Calculated properties

[HSE06] anatase TiO2 in I41/amd, Al on Ti's site next to Y on Ti's site, in its lowest form at each charge (remark: not checked against measurements): relaxation volume in charge state -2 with the Fermi level at the valence band maximum = 12.7 Å^3, defect relaxation volume in charge state -2 at EF = E_CBM = 13.1 Å^3, formation energy shift per percent of tensile biaxial (001) strain, q = -2, at EF = EV = -212 meV/%, lowest slope of formation energy vs. tensile strain among defect orientations, uniaxial stress along [100], charge -2, Fermi level at the valence band maximum = -89 meV/%, maximum strain derivative of the defect formation energy over orientations, uniaxial tension along [100], charge state -2, Fermi level at the VBM = -79 meV/%
[RPBE on r2SCAN geometries] Al1 Ru1 in Pm-3m, solute Bi atoms, element-rich limits at μi = μi(pure element) or where a vacancy formation energy reaches zero, other compounds neglected (remark: the same calculation in r2SCAN missed its lab check; may not be converged with the cell's size; this route is in doubt): Ru-rich equilibrium activation enthalpy of diffusion via V_Ru, with its most stable site as the zero of energy = 4.66 eV, equilibrium activation energy for diffusion by the Ru vacancy mechanism, relative to its most stable site (Al-rich limit) = 2.34 eV
[rev-vdW-DF2//r2SCAN+rVV10] hydroxylated monoclinic HfO2(-111) with 2.3×10¹⁴ cm⁻² terminal and 2.3×10¹⁴ cm⁻² bridging OH groups, reaction O-H* + WCl5 → O-WCl4* + HCl (first ligand exchange), surface supercell of 1.31 nm² (remark: not checked against measurements; a surface atom is also pulled from its site): E(separated products, best site found) − E(separated reactants) = -2.04 eV
[r2SCAN with semicore states] amorphous GaZnO_x (Ga/Zn = 1/2), O atom (bonded to 2 Ga and 2 Zn at 1.89 to 2.20 Å), sample 5, generated by quenching, no defect introduced (remark: such values missed their lab check; a learned potential made the glass): electric quadrupole coupling constant C_Q of the O-17 nucleus = 2.03 MHz
[r2SCAN+rVV10] tetragonal (P42/nmc) ZrO2 with Sn on 6.25% of the cation sites, clamped to the polar phase's (111) plane at 0% biaxial strain, in its own lowest orientation, one quasi-random Zr30Sn2O64 cell: mass density ρ = 6.149 g/cm³, effective polar phonon frequency = 198 cm-1
[r²SCAN] α-Ga2O3 (R-3c) with a 6.25% Hf fraction on the Ga sublattice (2.6×10²¹ cm⁻³), periodic neutral impurities, r2SCAN lattice of the undoped host, spin-orbit coupling neglected (remark: the same calculation in HSE06 missed its lab check): m_opt,∥c (undoped host, RBA, matched electron concentration) = 0.563 mₑ, basal-plane (⊥ c) electron conductivity mass of the pristine host under equivalent rigid-band n-type doping = 0.526 mₑ
[r2SCAN+rVV10] Al1 Sb1, Pt atom occupying an Al lattice site (remark: the spin is unsure): unpaired-electron count n_unp at a net charge of +1 = 0.0, unpaired-electron count n_unp at a net charge of 0 = 1, unpaired-electron count n_unp at a net charge of -2 = 1, μ_Pt in the PAW sphere at defect charge state q = 0 = 0.27 μB, μ_Pt in the PAW sphere at defect charge state q = -2 = 0.29 μB
[PBEsol on rescaled r2SCAN geometries] N1 Ta2 in P-31m, sulfur trapped by the tantalum vacancy, S adjacent to 5 Ta and 1 N, with off-site displacement of host N (remark: not checked against measurements; the lowest interstitial has a host atom off its site, which may take a high barrier to reach; in the undisturbed crystal it would dissolve less, bind to vacancies more strongly and perhaps move faster): binding energy Eb between the vacancy and the S interstitial (zero-point vibrations omitted, positive if binding is favourable) = 2.89 eV, zero-point-corrected vacancy binding energy E_bind of interstitial S (ZPE from r2SCAN, positive when binding is favorable) = 2.90 eV
[r2SCAN+rVV10] amorphous InGaZnO4 surface with 6.9 OH groups per nm², gain peak (mostly the antisymmetric C-H stretch of CH2 bonded to C and O) in the infrared difference spectrum (after less before, reacting groups only, field normal to the surface, 20 cm-1 line width) of the step O-H* + Si(OEt)4 → O-Si(OEt)3* + EtOH, simulation cell of 1.2 nm² (remark: not checked against measurements; one small patch, and a learned potential made the glass; the product may have lower forms): gain in integrated IR intensity per cell, taken as that of one line of matching height = 10 km/mol
[harmonic transition-state theory on RPBE//rev-vdW-DF2] AlCl2I* → AlCl2* + I* over the clean Al-terminated D023-ZrAl3(110) surface (remark: the saddle is mainly another motion than the bond's breaking): 200 °C forward rate constant, log10(k/s⁻¹) = 12.3, 300 °C forward rate constant, log10(k/s⁻¹) = 12.3, 400 °C forward rate constant, log10(k/s⁻¹) = 12.3, log10 of the backward rate constant in site⁻¹ s⁻¹ at 300 °C and unit coverages = 9.6, reactive sticking coefficient at 300 °C (log10) = 0.0
[RPBE on rescaled r2SCAN geometries] TiSi2 in Fddd, free-standing 1.24 nm thick (010) film, with a the shortest axis and c the longest, 18 atomic layers, both faces Si-terminated and cut 0.72 Å above the next Ti layer, with 4.9 F atoms/nm² adsorbed in an ordered layer on the top face: DOS at EF per conductor atom = 0.446 states/(eV atom)
[r2SCAN+rVV10//rev-vdW-DF2] Si3H8(ads) on TaSi2(10-12) with Si termination and a precoverage of 11.8 Si/nm², A = 1.53 nm² (remark: the same calculation in rev-vdW-DF2 missed its lab check on clean surfaces; an adsorbed state may be short-lived; it may split as it lands; the clean surface was searched harder than the layer; it binds differently on the clean surface): change in adsorption energy relative to the clean surface (positive = weaker binding) = 0.61 eV
[rev-vdW-DF2//r2SCAN+rVV10] H-terminated InN(0001) apart from the reaction site, reaction Ga(C2H5)3(g) + NH2* → NH(Ga(C2H5)2)* + C2H6(g) (exchange with a surface group; the two bonds swap partners) at a surface In atom, H on 3 of every 4 surface atoms, including a neighbouring In, 1.30 nm² slab cell (remark: not checked against measurements; a higher saddle may lie on the way; a lower path may exist; the saddle covers only a later part of the step; the surface rearranged as it relaxed): E_act, measured from the start of the reaction coordinate = 1.71 eV, apparent barrier referenced to separated reactants = -0.49 eV
[ωB97X-D3(BJ)] gaseous Ta(CH2SiMe3)Cl4⁻, doublet, anion of: tetrachloro(trimethylsilylmethyl)tantalum: Hirshfeld charge q(Ta) = 0.45 e, Hirshfeld charge on the trimethylsilylmethyl ligand = -0.34 e, lowest net atomic charge on Cl from Hirshfeld population analysis = -0.31 e, most positive Cl net atomic charge by Hirshfeld partitioning = -0.22 e, Hirshfeld spin population on the Ta atom = 0.78, Hirshfeld spin population on the trimethylsilylmethyl ligand = 0.05
[r²SCAN] a-InGaZnO (In:Ga:Zn = 5:1:3), In atom (bonded to 6 O; 3.32 Å from the defect) at interstitial H (charge -1; as H on metal; nearest metals Zn at 1.7 Å, In at 1.9 Å, Zn at 2.6 Å, In at 3.2 Å and In at 3.3 Å) (remark: not checked against measurements; a learned potential made the glass; usually not the lowest form at this charge; includes a lasting rearrangement of the glass; without the cell's charged background, about 0.2 eV higher per unit of positive charge; with the core hole its sign may differ): initial-state In 1s core-level shift (CLS) from the mean In binding energy in the defect-free film = -0.31 eV, ΔEB(In 1s, initial state) with respect to the same site in the defect-free cell = -0.23 eV
[HSE06] cubic Dy2O3, Au interstitial, μi = μi(pure element) for every species (remark: a lower state may be missing; the guest's 4f shell is frozen; not checked against measurements): defect formation enthalpy with the Fermi energy at midgap = 4.68 eV, thermodynamically stable charge state at EF = E_VBM + Eg/2 = 1 e, formation energy (charge +4, Fermi level at VBM) = -0.47 eV, formation energy (charge +3, Fermi level at VBM) = -0.38 eV, formation energy (charge +1, Fermi level at VBM) = 1.95 eV, formation energy (charge -1, Fermi level at VBM) = 8.72 eV
[HSE06] substitutional nitrogen (N_O) with additional hydrogen near the a-SiO2/a-InGaZnO4 heterointerface, depth in a-InGaZnO4 = 1.1 Å, relative to interface 2 (remark: one site in one model; the passivant doesn't stay bonded at the defect): net spin magnetic moment in charge state +6 = 0.00 μB
[ωB97X-D3(BJ)] transition state at which SiH4 silylates Sn(N(CH3)2)4 in the gas phase, yielding Sn(N(CH3)2)3(SiH3) + HN(CH3)2, on the singlet potential energy surface: d(H–N) of the forming bond = 1.16 Å, Mayer bond order of the incipient H···N bond = 0.52
[r2SCAN+rVV10//rev-vdW-DF2] reaction AlH3(N(CH3)3)* → AlH3* + N(CH3)3* on Rh(111) precovered with 1.3 hfac per nm², 1.57 nm² cell, hfac: hexafluoroacetylacetonate (remark: the same calculation in rev-vdW-DF2 missed its lab check on clean surfaces' barriers; it may split as it lands; only an estimate, as no saddle converged; the slab's lower magnetic state isn't used): reaction barrier measured from the adsorbed reactant = 2.93 eV
[rev-vdW-DF2] H loss from adsorbed AlH(CH3)2 to give Al(CH3)2* and H* on the Al/Rh termination of RhAl(110) after preadsorption of 11.9 F atoms nm⁻², A = 1.01 nm² (remark: the layer has a lower arrangement that the search missed; the surface itself rearranges; the layer rearranges into a lower form than its reference; may include a further rebuilding of the surface): dTS(Al-H), breaking bond = 2.59 Å, rigid-slab imaginary frequency at the first-order saddle point, given as a positive number = 381 cm-1, net Bader charge of the adsorbate at the transition state = 0.98 e, ZPE difference between transition state and initial state = -0.06 eV
[RPBE//rev-vdW-DF2] reaction cyclo[CH2CH2CH2CHCHCH]* → chd* + H* on Si-terminated hexagonal MoSi2(10-11), chd: 1,3-cyclohexadiene (remark: not checked against measurements): reaction energy E_rxn, non-interacting separate adsorbates = -0.05 eV
[r²SCAN] luzonite Ga0.75Al0.25As, Mn interstitial, chemically ordered alloy: QTAIM charge of the Mn atom with the defect in the +2 charge state = 0.96 e, QTAIM charge of the Mn atom with the defect in the +1 charge state = 0.73 e, QTAIM charge of the Mn atom with the defect in the 0 charge state = 0.53 e
[r2SCAN on HSE06 geometries] β-Ga2O3, vanadium atom occupying a Ga lattice site, charge 0, spin 1, on the Ga site with 6 O at a mean 2.00 Å, about Cs symmetry, nucleus: Ga with 4 O at 1.83 to 1.86 Å, 3.34 Å from the atom with the most spin, mean of 2 alike (remark: the isotropic part lacks core polarization; in a test radical the isotropic part was over 25% off the all-electron value): isotropic hyperfine parameter a(⁶⁹Ga) = 29.5 MHz, ⁶⁹Ga anisotropic hyperfine parameter b (A∥ = a + 2b) = 1.20 MHz
[HSE06 on r2SCAN geometries] amorphous In-Ga-Zn oxide (In:Ga:Zn = 1:2:1), O atom (bonded to 1 In, 1 Ga and 1 Zn; 2.75 Å from the defect) at an O vacancy holding one H (charge +1; as H on metal; the missing O was bonded to 1 In and 2 Ga; nearest metals Ga at 1.8 Å, In at 2.3 Å, Zn at 2.8 Å, Zn at 2.8 Å and Zn at 3.1 Å) (remark: such values missed their lab check; a learned potential made the glass): electric quadrupole coupling constant C_Q of the O-17 nucleus = 5.41 MHz